Simulation summary

[HISS] missing oxygen atom in amorphous In-Ga-Zn oxide with In, Ga and Zn in the atomic ratio 10:1:1, site-averaged value (remark: a learned potential made the glass; not checked against measurements): lowest single-hop barrier, charge +2, vacancy moving = 0.58 eV
[r2SCAN + T-matrix and Boltzmann transport] 4H-silicon carbide, Zn_Si, 4H, hex. Si site, net charge -2, 1E+20 defects/cc, excl. free-carrier scattering (remark: this method missed its lab check on dopants that give free carriers; the defect's scattering is probably a little low): κL (⊥ c, 300 K) = 212 W/m·K, lattice thermal conductivity along the c axis at 300 K = 185 W/m·K
[harmonic transition-state theory on rev-vdW-DF2] Al(CH3)2F* dissociation to Al(CH3)2* + F* on the NiAl(110) surface exposing both Al and Ni (remark: this method missed its lab check on barriers): 200 °C forward rate constant, log10(k/s⁻¹) = 7.9, 300 °C forward rate constant, log10(k/s⁻¹) = 8.9, 400 °C forward rate constant, log10(k/s⁻¹) = 9.6, log₁₀(k_−1/s⁻¹), reverse step, per site with θ = 1 for each reacting adsorbate, T = 300 °C = 12.6, log10 γ at 300 °C, γ = reaction probability per gas-surface collision = 0.0
[PBE0-D3(BJ)//ωB97X-D3(BJ)] gaseous SnCl3(SMe), name: trichloro(methanethiolato)tin (remark: not checked against measurements): vertical ionization energy = 9.73 eV, adiabatic IP = 9.23 eV, EA (vertical) = 0.98 eV, adiabatic electron affinity = 2.16 eV, vertical electron detachment energy of the anion = 3.39 eV
[r2SCAN] amorphous In-Ga-Zn-O (In:Ga:Zn = 4:1:1), Ga atom (bonded to 5 O; 2.77 Å from the defect) at interstitial H (charge -1; as a hydroxyl; nearest metals Ga at 2.5 Å, In at 2.6 Å, In at 2.7 Å, Ga at 2.8 Å and In at 3.1 Å) (remark: such values missed their lab check; a learned potential made the glass; metals trap two of the electrons, and in HSE06 such forms are almost never as stable as charge +1; includes a lasting rearrangement of the glass): ⁷¹Ga quadrupolar coupling constant C_Q = 27.0 MHz, quadrupolar asymmetry parameter ηQ = 0.23
[HSE06] c-boron nitride, Ni_B, lowest-energy configuration for each charge state (remark: not checked against measurements): relaxation volume in charge state +1 with the Fermi level at the valence band maximum = 8.0 Å3, trace of the relaxation volume tensor for q = +1, EF at the CBM = 8.5 Å3, dE_f/dε_∥ ((001) biaxial strain, tension positive, charge state +1, EF = E_VBM) = -315 meV/%, strain derivative of the defect formation energy for uniaxial stress along [110] (tensile strain positive), charge state +1, EF at the VBM, minimum over defect orientations = -189 meV/%, maximum strain derivative of the defect formation energy over orientations, uniaxial tension along [110], charge state +1, Fermi level at the VBM = -129 meV/%
[rev-vdW-DF2] imidazole adsorbed on bare W(110), not dissociated, surface concentration 0.88E14 cm-2 (remark: the same calculation in r2SCAN+rVV10 missed its lab check): E_ads (negative for stable adsorption) = -2.52 eV
[PBEsol] face-centered cubic gold (remark: not checked against measurements): Drude plasma frequency squared, (ħω_p,D)² = 79.6 eV²
[HISS] threefold-coordinated C atom (Si_3≡C•) near the interface of SiO2 on polar 4H-SiC faces, 0.8 Å into the 4H-SiC from interface 2, the C face, (000-1), of 4H-SiC against SiO2, total charge +1, reaction: C-H → bare C + H in a nearby bond (remark: one path at one site in one model; the same calculation in HSE06 missed its lab check): energy of the transition state relative to the neutral passivated site alone and a hole at the valence edge of 4H-SiC = 3.15 eV, energy of the final state relative to the neutral passivated site alone and a hole at the valence edge of 4H-SiC = 2.13 eV
[harmonic transition-state theory on RPBE//rev-vdW-DF2] the reaction Cu(hfac)(vtms)* → Cu(hfac)* + vtms* on Al-terminated θ-CuAl2(001) precovered with 15.9 Al per nm², 1.83 nm² cell, hfac: hexafluoroacetylacetonate, vtms: vinyltrimethylsilane, SiC5H12 (remark: the surface itself rearranges; only an estimate, as no saddle converged; may be too fast, as any rise to the separated fragments isn't counted; further bonds break past the saddle): log10 γ at 300 °C, γ = reaction probability per gas-surface collision = -3.0
[RPBE] an O vacancy near the interface of Si4O5N2 on Si(001), 0.3 Å into the amorphous Si4O5N2 from interface 1, total charge 0, reaction: Si-Si + H2O → Si-OH + H-Si (remark: one path at one site in one model; an end point may not be fully relaxed; more than one step, with one saddle converged; the path dips below its start; not checked against measurements): forward activation energy = 0.53 eV
[r2SCAN on HSE06 geometries] α-quartz silicon dioxide (space group No. 154), Al_Si, charge +1, spin 1, about C2 symmetry, nucleus: O with 1 Si at 1.60 Å and 1 Al at 1.67 Å, 2.79 Å from the atom with the most spin, mean of 2 alike (remark: HSE06, which gave the structure, may spread the hole too far; in a test radical the isotropic part was over 25% off the all-electron value): ¹⁷O isotropic hyperfine coupling constant = -8.64 MHz, axial component of the ¹⁷O hyperfine tensor, (A∥ − A_iso)/2 = -6.93 MHz
[r2SCAN] dangling bond on a silicon atom with two Si and one O nearest neighbors, in the vicinity of the interface of the Si(001)/SiO2/HfO2 stack, 0.5 Å into the Si from interface 4, the lower (001) face of Si against SiO2, total charge -1, reaction: Si-H + H in a bond of the channel → bare Si + H2 (remark: one path at one site in one model; the bonds that change differ from those named; the products have a lower arrangement; the same calculation in HSE06 missed its lab check): activation energy of the reverse reaction = 0.61 eV, EFS − EIS = 0.80 eV
[HSE06] alpha-Al2O3 (space group R-3c), interstitial N, in its lowest form at each charge (remark: not checked against measurements): ΔE^f (q = -1, EF = Ev, hydrostatic, ΔV/V0 = -1.5%) = 235 meV, ΔE^f (q = -1, EF = Ev, hydrostatic, ΔV/V0 = +1.5%) = -230 meV, change in defect formation energy at -2% biaxial strain in the (001) plane for charge state -1, with the Fermi level at the VBM = 432 meV, change in defect formation energy at +2% biaxial strain in the (001) plane for charge state -1, with the Fermi level at the VBM = -667 meV, formation energy at -1% strain under [100] uniaxial stress relative to the unstrained crystal, charge state -1, energetically most favourable orientation, Fermi level at the valence band maximum = 38 meV, formation energy at +1% strain under [100] uniaxial stress relative to the unstrained crystal, charge state -1, energetically most favourable orientation, Fermi level at the valence band maximum = -169 meV
[PBEsol] 180° domain wall of (110) orientation in ZrO2 in its polar orthorhombic Pca2_1 structure, with the tetragonal pattern reversed and the polar layers shifted by half a cell (remark: not checked against measurements): polarization discontinuity across the wall, O retained in its cation tetrahedron = 108.8 μC/cm²
[r2SCAN] amorphous In-Ga-Zn-O (In:Ga:Zn = 5:1:6), O atom (bonded to 2 In and 2 Zn; 3.01 Å from the defect) at an O vacancy holding two H (charge 0; as two H on metals; the missing O was bonded to 1 In, 1 Ga and 1 Zn; nearest metals Zn at 1.9 Å, Ga at 1.9 Å, In at 2.3 Å, Zn at 3.4 Å and Zn at 3.5 Å) (remark: such values missed their lab check; a learned potential made the glass): NQCC C_Q for ¹⁷O = 3.11 MHz, quadrupolar asymmetry parameter ηQ = 0.69
[transition-state theory on ωB97M(2)//PBE0-D3(BJ)] the gas-phase reaction InH2(NCO) → InH + HNCO (remark: not checked against measurements): lg(k∞/s⁻¹) at T = 200 °C = -9.6, lg(k∞/s⁻¹) at T = 300 °C = -5.6, lg(k∞/s⁻¹) at T = 400 °C = -2.7
[DD-r2SCAN] IGZO (space group No. 10), nearest-neighbor V_O–V_In pair, cation-ordered, In site with 6 O neighbours (mean 2.19 Å) and O site with 3 In + 1 Zn neighbours (mean 2.12 Å), moment 1 μB in charge state +2 and 2 μB in charge state +1, metastable configuration at charge +1 (remark: one charge is never the lowest (negative U); such barriers missed their lab check, and real ones can be far lower): Eb,p (classical, CC diagram, q = +1 before capture) = 1.59 eV
[r2SCAN on r2SCAN+rVV10 geometries] hydroxylated (001) surface of anatase TiO2 with 4.7 terminal OH groups per nm², O atom (in Cl2HOTi; bonded to H and Ti, and to Ti of the surface) of the adsorbed product of the step O-TiCl3* + H2O → O-TiCl2(OH)* + HCl (earlier: TiCl4 binds at O-H and loses Cl as HCl), surface coverage 0.78 nm⁻² (remark: the real surface's full reconstruction is left out; the product may have lower forms): ground-state Bader charge of O = -1.29 e, net Bader charge of the core-ionized oxygen atom, core-hole charge included = -0.81 e, increase in the adsorbate's Bader electron population with the core hole (an overestimate of the charge transfer) = 0.27
[a collision-limit estimate on ωB97M(2)//PBE0-D3(BJ) with Lindemann falloff] gas-phase reaction Ru(cymene)(tmm) → Ru(tmm) + cymene, cymene: p-cymene, tmm: trimethylenemethane (remark: not checked against measurements; far from the other functionals): upper-limit log10 k (k in s⁻¹) at 300 °C with 100 Pa of N2 as bath gas = -12.6
[r2SCAN ΔSCF on r2SCAN+rVV10 geometries] bare MgO(100), surface O atom (bonded to 5 Mg, and to C of the adsorbate; 0.1 Å above the adsorbate-free surface's top heavy atom) beside intact adsorbed CO2, coverage 0.71 per nm²: O 1s BE (vs. E_vac of the adsorbate-free surface, one-point calibration to experiment) = 536.35 eV, O 1s binding energy shift relative to the substrate peak = 2.48 eV, initial-state component of the O 1s binding energy shift with respect to the substrate line = 2.19 eV, final-state term of ΔEB(O 1s) relative to the substrate peak = 0.29 eV
[transition-state theory on r2SCAN+rVV10] a-SiC:H (42 at.% H, Si40C44H60), one CO2 molecule (remark: not checked against measurements; the glass is a bond-switching model; for the intact gas, which may also react with the glass; uncertain by an order of magnitude or more; a real film may be far more permeable; in some cells the barrier is only a lower bound for its path): log10 permeability in mol/(m s Pa) at 25 °C (dilute-gas limit, median of 5 cells) = -46.0, log10 permeability in mol/(m s Pa) at 200 °C (dilute-gas limit, median of 5 cells) = -34.9, log10 permeability in mol/(m s Pa) at 400 °C (dilute-gas limit, median of 5 cells) = -29.2
[transition-state theory on r2SCAN+rVV10] amorphous MgSiO3, reaction Si-O + H2O → Si-OH + H-O of one molecule with one Si-O bond, at one 1.6 Å bond picked for a low transition state, with the attacked Si bonded to 4 O, and the leaving O to 1 Si and 3 Mg at angles of 116°, 118° and 139° to the bond (remark: not checked against measurements; a learned potential made the glass; other bonds change too; the search is unsure in glasses with a metal; rough, as the saddle's unstable mode wasn't resolved; the attacked bond doesn't fully break; counted from a lower form of the glass; no tunnelling or back reaction): log10 of the reaction rate per bond in s⁻¹ at 400 °C, in equilibrium with the gas at 1 bar = 3.8, log10 of the reaction rate per bond in s⁻¹ at 900 °C, in equilibrium with the gas at 1 bar = 4.6
[r2SCAN on r2SCAN+rVV10 geometries] bare Ir(111), C atom (in C6H18N3Sn; bonded to 3 H and N; one of 6 alike) of reacted Sn(NMe2)4 (split into C6H18N3Sn (on Ir) and C2H6N (on Ir)), coverage 0.98 per nm² (remark: other products may be lower): ground-state Bader charge of C = 0.32 e, net Bader charge of the core-ionized carbon atom, core-hole charge included = -0.80 e, increase in the adsorbate's Bader electron population with the core hole (an overestimate of the charge transfer) = 0.62, initial-state C 1s CLS range over like atoms (max − min) = 0.16 eV